Calculated properties

Within PBEsol, Sc4Bi2O(100) surface in I4/mmm, No. 139 (4.3 Å thick film) is found to have a ⟨d_NN⟩ of 2.445 angstrom, a film thickness t from the outermost nuclear positions of 2.880 angstrom and a shortest nearest-neighbor distance of 2.143 angstrom.
HgB2C8N8 in P-3m1, No. 164 was studied in LDA, where its formation energy per atom equals 0.40 eV per atom.